Calculated properties

disordered RuO2 layer on Ru(0001), with 3.8 OH per nm² (a model of ruthenium's native oxide), reaction [C4H12NSi]* + Ru(tmm)(CO)3 → [C4H12NSi]Ru(tmm)(CO)2* + CO (Ru(tmm)(CO)3 = tricarbonyl(trimethylenemethane)ruthenium) at a full inhibitor layer of bis(dimethylamino)dimethylsilane (bound by SiMe2(NMe2)2 + H* → SiC4H12N* + C2H7N; 1.9 per nm²), less one molecule per cell,, 1.57 nm² cell / r2SCAN+rVV10 (remark: an unconfirmed saddle; one patch of a glass that a learned potential made) / reacting Ru-N distance at the transition state: 3.76 Å / reacting Ru-C distance at the transition state: 2.99 Å
OH-covered Cu<sub>2</sub>O(100) (5.6 bridging OH per nm²), a model for native Cu oxide, reaction [C4H12NSi]* + Ru(tmm)(CO)3 → [C4H12NSi]Ru(tmm)(CO)2* + CO (Ru(tmm)(CO)3 = tricarbonyl(trimethylenemethane)ruthenium) at a full inhibitor layer of bis(dimethylamino)dimethylsilane (bound by SiMe2(NMe2)2 + H* → SiC4H12N* + C2H7N; 1.4 per nm²), 1.43 nm² cell / r2SCAN+rVV10 (remark: an unconfirmed saddle) / reacting Ru-N distance at the transition state: 2.91 Å / reacting Ru-C distance at the transition state: 2.64 Å